amorphous Ga₂O₃, O atom (of a hydroxyl; neighbours Ga at 2.00 Å (which has 6 O), Ga at 2.00 Å (5 O), Ga at 2.32 Å (5 O); H at 1.006 Å; 1.01 Å from the defect) at interstitial H (charge +1; as a hydroxyl; nearest metals Ga at 2.4 Å, Ga at 2.5 Å, Ga at 2.6 Å, Ga at 2.6 Å and Ga at 2.7 Å), smeared by 1 eV, energy axis anchored to the peak position measured for ZnO | r2SCAN with a full core hole (remark: such values missed their lab check; a learned potential made the glass) | X-ray absorption onset E_onset at the O K edge (0.25 Mb criterion) 533.90 eV | O K-edge XAS intensity-weighted average energy (IWAE, 528–548 eV) 539.82 eV | photon energy of the 1st of 2 absorption maxima at the oxygen K edge 535.2 eV | O K-edge absorption peak energy (2nd of 2 peaks) 538.9 eV
COOH* → CO₂* + H* on Mo(111) | RPBE//rev-vdW-DF2 | barrier height from the adsorbed reactant to the transition state 0.55 eV
pair of neutral Be and Os atoms in vacuum, most stable electronic state found, E = 0 for the dissociated atoms | scalar-relativistic ωB97M-V (remark: not checked against measurements) | V(r = 0.15 Å) 8885.5 eV | V(r = 0.2 Å) 4894.2 eV | V(r = 0.25 Å) 2980.5 eV | V(r = 0.3 Å) 1950.3 eV | V(r = 0.35 Å) 1329.4 eV | V(r = 0.4 Å) 928.4 eV
metal-insulator-metal stack (amorphous Al₂O₃, Mo(110) electrodes, O excess of 6.2 atoms/nm²), Mo atom (bonded to 2 O at 2.06 to 2.34 Å and 9 Mo at 2.58 to 3.23 Å; in the electrode's outer plane) in a stack | r²SCAN (remark: one small model of the interface; the stack has a lower, rebuilt form) | ground-state QTAIM charge of Mo 0.43 e
(100)-(2×1) Si₀.₅Ge₀.₅ with one F on each dimer atom, etch step (*Si)2(*SiF)GeF + H(g) → (*Si)2GeHF + *SiF• (H• breaking the Ge-Si dimer bond, from the Ge side), initial Ge site coordination: 1 F at 1.74 Å + 3 Si at 2.40/2.41/2.46 Å, A_cell = 1.22 nm² | HSE06-D3(BJ)//r2SCAN+rVV10 (remark: not checked against measurements; one random arrangement of the alloy) | reaction energy with the separated reactants as the zero of energy -1.33 eV
α-cristobalite SiO₂(101) with a surface fluorine density of 4.9 nm⁻², etch step (*O)3SiF + HF(g) + H2O(g) → (*O)2SiF2 + *OH + H2O(g) (HF breaking the Si-O back bond, with H2O as the proton's relay), simulation cell of 1.63 nm² | r2SCAN+rVV10 | zero-point vibrational energy (ZPVE) correction to the barrier height from the adsorbed state 0.00 eV | zero-point energy difference, transition state minus isolated reactants 0.17 eV | zero-point energy correction to the co-adsorption energy of the two reactant molecules 0.17 eV | change in zero-point energy from isolated reactants to isolated products 0.10 eV
RuH₂(PF₃)₃* → RuH(PF₃)₃* + H* on Ru(0001) | optB88-vdW//rev-vdW-DF2 (remark: the same calculation in rev-vdW-DF2 missed its lab check) | barrier height from the adsorbed reactant to the transition state 0.10 eV
the gas-phase reaction Sc(iPr)3 → ScH(iPr)2 + propene | ωB97M-V//PBE0-D3(BJ) (remark: not checked against measurements) | heat of reaction at 298 K (ΔH, negative if exothermic) 96.6 kJ/mol | Gibbs free energy of reaction at 298 K and 1 bar 50 kJ/mol | Gibbs free energy of reaction at 500 K and 1 bar 15 kJ/mol | Gibbs free energy of reaction at 700 K and 1 bar -20 kJ/mol
4H-SiC in P63mc, Ga on Si's site next to interstitial C, 4H polytype, charge +1, Cs symmetry, atom: the defect's C, with 1 C, 1 Si and 1 Ga as neighbours | r²SCAN | single-atom spring constant k_max along the stiffest direction with all other atoms clamped 82.2 eV/Å² | on-site IFC (intermediate axis, other atoms fixed) 14.5 eV/Å² | smallest eigenvalue of the on-site force-constant matrix with all other atoms held fixed 6.90 eV/Å²
bare RuAl(110), surface Ru atom (bonded to 6 Al and 4 Ru, and to O and Ru of the adsorbate; 0.1 Å below the adsorbate-free surface's top heavy atom; one of 2 alike) beside reacted RuO4 (split into O2Ru (on Al and Ru) and 2 × O (on Al and Ru)), coverage 1.00 per nm² | r2SCAN ΔSCF on r2SCAN+rVV10 geometries (remark: its lab check passed, but had no case like this; other products may be lower) | Ru 3d5/2 CLS relative to the substrate component 0.33 eV | initial-state contribution to the Ru 3d5/2 core-level shift relative to the substrate peak 0.37 eV | screening component of the substrate-referenced ruthenium 3d5/2 binding-energy shift -0.04 eV
slab model of the cubic HfO₂ (111) surface (Fm-3m, free-standing, 5 cation layers), after adsorption of 4 H₂O per 44 Å² on each of the two surfaces | r2SCAN+rVV10 (remark: not checked against measurements; the film left that phase as it relaxed, and what it became depends on the search; some molecules are loosely bound and turn easily; sensitive to the arrangement of H) | average bond length of OH bonded to 2 cations on the surface with the higher vacuum level 2.30 angstrom | mean QTAIM charge of OH bonded to 2 cations at the surface with the higher vacuum energy level -0.72 e | mean Bader charge of H2O bound to no cations (at the face with the higher vacuum level) -0.01 e | mean d(cation–H₂O) for H₂O bonded to 1 cation on the face with higher E_vac 2.33 angstrom | avg. Bader charge of 1-fold cation-coordinated H₂O on the slab face with higher E_vac 0.02 e
p(2×2) asymmetric-dimer reconstruction of clean Si(100), Cl atom (in Cl3Si; bonded to Si; one of 3 alike) of reacted SiCl4 (split into Cl3Si (on Si) and Cl (on Si)), adsorbate coverage of 0.85 per nm² | r2SCAN on r2SCAN+rVV10 geometries (remark: other products may be lower) | ground-state QTAIM charge of Cl -0.73 e | Q_Bader of Cl (final state, incl. core-hole charge) 0.01 e | change in adsorbate Bader electron population from the ground state to the core-hole state (overestimates electron transfer) 0.32 | peak-to-peak variation of the initial-state chlorine 2p3/2 shift among like atoms 0.09 eV
a-InGaZnO₄ (6.9 OH/nm²), C atom (in C3H9Si; bonded to 3 H and Si; one of 3 alike) of the adsorbed product of the step O-H* + SiMe3(NMe2) → O-SiMe3* + HNMe2, adsorbate coverage of 0.86 per nm² | r2SCAN on r2SCAN+rVV10 geometries (remark: one small patch, and a learned potential made the glass; the surface is metastable, as it has a lower form; the product may have lower forms) | ground-state QTAIM charge of C -0.68 e | Q_Bader of C (final state, incl. core-hole charge) -1.40 e | change in adsorbate Bader electron population from the ground state to the core-hole state (overestimates electron transfer) 0.08 | peak-to-peak variation of the initial-state carbon 1s shift among like atoms 0.28 eV
interstitial Bi in organosilicate glass (SiCOH) with a CH3/Si ratio of 2/3, net charge +2, Fermi energy at midgap, cell average over ground-state sites | DD-PBE0 on r2SCAN geometries (remark: not checked against measurements; the glass is a bond-switching model) | solution energy relative to an isolated Bi atom 2.24 eV
the gas-phase dissociative ionization e⁻ + Rh(MeCp)(C4H6) → Rh(MeCp) + 1,3-C4H6⁺ + 2 e⁻, ligand: butadiene | PBE0-D3(BJ)//ωB97X-D3(BJ) (remark: not checked against measurements) | minimum energy thermochemically required for the reaction at 0 K 12.03 eV
HCOOH precursor or reactant on an unpassivated α-Al₂O₃(0001) surface, 0.73 intact molecules per nm² | rev-vdW-DF2//r2SCAN+rVV10 (remark: at best metastable, as a reacted form is lower in r2SCAN+rVV10) | ΔE_ads (negative means binding) -1.35 eV
[Ti(C₅H₇O₂)(OH)₃(H₂O)] in water, distorted octahedral, singlet, ligand bound by 2 carbonyl O; ligand, in any protonation state: acetylacetonate | ωB97M-V/SMD//B3LYP-D4 with no outer waters | lowest Wiberg bond order from Ti to the ligand's carbonyl O 0.43 | highest Wiberg bond order from Ti to the ligand's carbonyl O 0.44 | lowest Ti–hydroxide bond order (Wiberg) 0.89 | highest WBI among the Ti–OH bonds 0.97 | Wiberg bond index between titanium and the aqua ligand 0.20
bare W(110) surface versus an amorphous Si₃N₄ surface with 4.3 NH₂ per nm² and 4.3 NH per nm², initial uptake of tetrakis(dimethylamido)hafnium after the inhibitor butyl(dimethylamino)dimethylsilane (100 Pa; a layer with a one-molecule gap in each cell wherever it stays), gas-phase precursor at a pressure of 10 Pa | transition-state theory on optB88-vdW//r2SCAN+rVV10 (no better than guessing on published processes) (remark: r2SCAN+rVV10 missed its lab check on sticking probabilities; first steps on ideal surfaces, not a film's selectivity; one patch of a glass that a learned potential made; the slab has a lower form; this approach missed its lab check on selectivity; uptake on W(110) is rough) | orders of magnitude by which uptake on W(110) is faster than on Si₃N₄ at 150 °C -4.5
2H-MoS2 in P63/mmc, Cl on S's site | DD-RSH-CAM (remark: this method missed its lab check) | maximum stable charge state, q_max 1 e
O vacancy with added N near the amorphous Al₂O₃/amorphous InGa₃Zn₂O₈ interface, 1.1 Å deep in a-InGa₃Zn₂O₈, measured from interface 1 | HSE06 (remark: one site in one model; its depth differs with its charge; this method missed its lab check) | isotropic 14N hyperfine splitting constant of the atom bearing the most spin density, in the +4 charge state 49.7 MHz
a-In–Ga–Zn–O with cation ratio In:Ga:Zn = 1:4:1, O atom (bonded to 1 In, 2 Ga and 1 Zn; 3.16 Å from the defect) at an O vacancy (charge +2; the missing O was bonded to 2 In and 1 Ga; nearest metals Ga at 2.2 Å, In at 2.5 Å, In at 2.6 Å, Ga at 3.1 Å and In at 3.4 Å) | HSE06 on r2SCAN geometries (remark: such values missed their lab check; a learned potential made the glass; the sign means little, as η is near 1) | ¹⁷O quadrupole coupling constant (C_Q) -2.74 MHz
Ru_W in free-standing monolayer 2H-WSe₂ | HSE06 (remark: such sites, shapes and spins missed their lab check) | M_tot (spin only, q = +2) 0.0 Bohr magnetons | nearest-neighbour Ru–Se distance in charge state +2 2.49 angstrom | atomic charge of Ru by Bader partitioning, total charge +2 0.24 e | M_tot (spin only, q = +1) 1 Bohr magnetons | nearest-neighbour Ru–Se distance in charge state +1 2.44 angstrom | atomic charge of Ru by Bader partitioning, total charge +1 0.27 e
W vacancy in a stack of orthorhombic Hf0.5Zr0.5O2 between W(001) electrodes with 6.0 more O per nm², electrode termination layer at interface 1, bonded to 2 O and 6 W atoms, sheet density 7.5×10¹³/cm² | r²SCAN (remark: one site in one model; includes another atom's leaving its site; includes a wider rearrangement of the stack; another form of the defect shifts it differently; only its sign was checked against measurements) | electron barrier shift (positive for an increase in effective work function) -0.18 eV
ZnO, point defect Ag(Zn), charge +1, spin 1, about Cs symmetry, nucleus: Zn with 4 O at 1.95 to 1.99 Å, 3.17 Å from the atom with the most spin, mean of 2 alike | HSE06 (remark: the isotropic part lacks core polarization) | ⁶⁷Zn A-tensor principal value closest to zero -3.40 MHz | zinc-67 hyperfine interaction along the principal axis of intermediate coupling strength -4.01 MHz | ⁶⁷Zn principal hyperfine coupling constant (largest in magnitude) -5.43 MHz